Calculated properties

According to DFT-HSE06, Ti2CrWMn2 in P4mm (superlattice period 1 + 1) has a volume of 13.2 Å³ per atom.
At the DFT-PBEsol level, ordered Hf0.5Zr0.5Ni2Si2 in Cmmm (superlattice period 1 + 1) shows a volume of 13.3 Å³ per atom.